When In2Ga2GeO8 (space group C2/m) (-1% biaxial strain in the (001) plane) is calculated with GGA-PBEsol, the energy relative to the unstrained structure is 2.269 meV atom⁻¹ and the mean biaxial stress (tension positive) is -2.652 GPa.
We ran PET-OMat-S (machine-learned potential) on PtCo3Fe2 (space group P-3m1) (+2.4% [0001] uniaxial strain) and found that its energy relative to the unstrained structure is 6.512 meV atom⁻¹ and its uniaxial stress σ (positive in tension) is 6.844 GPa.
We ran PET-MAD-S 1.6 (machine-learned potential) on Au3Hf5 (space group P4/mmm) ([110], [001] shear strain component = +4.5%) and found that its energy relative to the unstrained structure is 9.176 meV atom⁻¹ and its τ is 3.302 GPa.
When Y2Si2O7 (space group Fd-3m) (-1% [110] uniaxial strain) is calculated with r²SCAN, the energy relative to the unstrained structure is 1.260 meV atom⁻¹ and the uniaxial stress σ (positive in tension) is -3.688 GPa.
When PbCsBr3 (space group Cmcm) (+2% [100] uniaxial strain) is calculated with PET-OMat-S (machine-learned potential), the energy relative to the unstrained structure is 1.071 meV atom⁻¹ and the uniaxial stress σ (positive in tension) is 0.416 GPa.
When h-BN (+0.5% [1-100] uniaxial strain) is calculated with r²SCAN+rVV10, the energy relative to the unstrained structure is 0.553 meV atom⁻¹ and the uniaxial stress σ (positive in tension) is 4.367 GPa.
When orthorhombic tridymite (SiO2) (space group C2221) (+2% uniaxial strain along [100]) is calculated with WC, the energy relative to the unstrained structure is 0.814 meV atom⁻¹ and the uniaxial stress σ (positive in tension) is 1.042 GPa.
We ran CHGNet 0.3.0 (machine-learned potential) on alpha-GaAgO2 (space group R-3m) ([0001] axis strained by +1.6%, remaining dimensions unchanged) and found that its energy relative to the unstrained structure is 3.022 meV atom⁻¹ and its uniaxial stress σ (positive in tension) is 4.992 GPa.
When PbGe3Se6 (space group Pm) ([100], [010] shear strain component = +6.75%) is calculated with r²SCAN+rVV10 (remark: doubtful), the energy relative to the unstrained structure is 8.331 meV atom⁻¹.
When chalcopyrite GaCuSe2 (space group I-42d) (biaxially strained by +1.6% in the (110) plane) is calculated with GGA-PBEsol, the energy relative to the unstrained structure is 4.301 meV atom⁻¹, the mean biaxial stress (tension positive) is 2.006 GPa and the median optical transition energy is 2.775 eV.
We ran N12 on TaSr2NO3 (space group Immm) (biaxially strained by -1.5% in the (001) plane) and found that its energy relative to the unstrained structure is 7.387 meV atom⁻¹ and its mean biaxial stress (tension positive) is -5.355 GPa.
We ran PET-OMat-S+D3(BJ) (machine-learned potential) on PbIn4Ge3Te4 (space group Pm) (biaxially strained by +1.5% in the (001) plane) and found that its energy relative to the unstrained structure is 3.244 meV atom⁻¹ and its mean biaxial stress (tension positive) is 1.031 GPa.
We ran GGA-PBEsol on TaCsAs2O8 (space group C2/m) (biaxially strained by +0.5% in the (010) plane) and found that its energy relative to the unstrained structure is -0.040 meV atom⁻¹ and its mean biaxial stress (tension positive) is 0.197 GPa.
When Co7Mn (space group Fm-3m) (biaxially strained by +1% in the (001) plane) is calculated with MEAM (force field), the energy relative to the unstrained structure is 1.695 meV atom⁻¹ and the mean biaxial stress (tension positive) is 2.402 GPa.
When 2H-Ge (biaxially strained by +4.5% in the (11-20) plane) is calculated with Tersoff (force field), the energy relative to the unstrained structure is 45.10 meV atom⁻¹ and the mean biaxial stress (tension positive) is 6.534 GPa.
When Au4ScCa3 (space group P4/mmm) (-4.5% (001) biaxial strain, out-of-plane dimension fixed) is calculated with r²SCAN (remark: doubtful), the energy relative to the unstrained structure is 46.36 meV atom⁻¹.
We ran PET-MAD-S 1.6 (machine-learned potential) on AgCuBa2Sb2 (space group P-6m2) (-2% [11-20] uniaxial strain) and found that its energy relative to the unstrained structure is 3.115 meV atom⁻¹ and its uniaxial stress σ (positive in tension) is -1.659 GPa.
When BaTiAs2O8 (space group P-3) (+4.5% biaxial strain in the (0001) plane) is calculated with GGA-PBEsol, the energy relative to the unstrained structure is 9.984 meV atom⁻¹ and the mean biaxial stress (tension positive) is 2.515 GPa.
When ZrBaN2 (space group R-3m) (biaxially strained by +0.8% in the (10-10) plane) is calculated with MACE-MPA-0 (machine-learned potential), the energy relative to the unstrained structure is 1.753 meV atom⁻¹ and the mean biaxial stress (tension positive) is 2.135 GPa.
We ran bond-order (force field) on ZnTe (space group P63mc) (biaxially strained by +2% in the (0001) plane) and found that its energy relative to the unstrained structure is 6.278 meV atom⁻¹ and its mean biaxial stress (tension positive) is 1.749 GPa.
We ran r²SCAN on CdPb2SSe2 (space group I4mm) (biaxially strained by +0.8% in the (001) plane) and found that its energy relative to the unstrained structure is 1.065 meV atom⁻¹ and its mean biaxial stress (tension positive) is 0.911 GPa.
We ran SevenNet-l3i5 (machine-learned potential) on CaCo5 (space group P6/mmm) (+3.6% shear strain between [11-20] and [1-100]) and found that its energy relative to the unstrained structure is 1.540 meV atom⁻¹ and its τ is 1.024 GPa.
We ran PET-MAD-S 1.6 (machine-learned potential) on ZnAg3Y4 (space group P4/mmm) (+2% (001) biaxial strain, out-of-plane dimension fixed) and found that its energy relative to the unstrained structure is 8.359 meV atom⁻¹ and its mean biaxial stress (tension positive) is 2.716 GPa.
We ran GFN1-xTB (tight binding) on SiN2 (space group Pa-3) (-1.2% biaxial strain in the (001) plane) and found that its energy relative to the unstrained structure is 5.339 meV atom⁻¹ and its mean biaxial stress (tension positive) is -9.505 GPa.
When Heusler-type Mn3Si (+1% [111] uniaxial strain) is calculated with MACE-MPA-0 (machine-learned potential), the energy relative to the unstrained structure is 0.973 meV atom⁻¹ and the uniaxial stress σ (positive in tension) is 2.846 GPa.
We ran CHGNet 0.3.0 (machine-learned potential) on RhBaSi (space group P213) (biaxially strained by -2% in the (110) plane) and found that its energy relative to the unstrained structure is 3.461 meV atom⁻¹ and its mean biaxial stress (tension positive) is -1.149 GPa.
We ran GGA-PBEsol on stannite SnCdCu2Se4 (-1% [100] uniaxial strain) and found that its energy relative to the unstrained structure is 0.267 meV atom⁻¹ and its uniaxial stress σ (positive in tension) is -0.334 GPa.
When Ga2PAs (space group Cm) (biaxially strained by +3% in the (010) plane) is calculated with DFT-LDA, the energy relative to the unstrained structure is 20.11 meV atom⁻¹ and the mean biaxial stress (tension positive) is 4.915 GPa.
We ran r²SCAN on In2Co2Ir2ZrHf (space group P-4m2) (-2.4% (001) biaxial strain, out-of-plane dimension fixed) (remark: doubtful) and found that its energy relative to the unstrained structure is 24.11 meV atom⁻¹.
When Li2SrNb2O7 (space group I4/mmm) (-0.5% biaxial strain in the (001) plane) is calculated with GGA-PBEsol, the energy relative to the unstrained structure is 0.659 meV atom⁻¹ and the mean biaxial stress (tension positive) is -1.719 GPa.
When GeSi2O6 (space group C222) (+1.6% (001) biaxial strain, out-of-plane dimension fixed) is calculated with PET-OMAD-S (machine-learned potential), the energy relative to the unstrained structure is 5.568 meV atom⁻¹ and the mean biaxial stress (tension positive) is 3.726 GPa.
We ran MACE-MPA-0 (machine-learned potential) on CdSn3S4 (space group Pm-3m) (biaxially strained by -2.4% in the (001) plane) and found that its energy relative to the unstrained structure is 10.88 meV atom⁻¹ and its mean biaxial stress (tension positive) is -3.187 GPa.